Formula  Symmetry  Functional  Volume [Å³/atom]
SnIrLa  P-62m  r2SCAN meta-GGA  23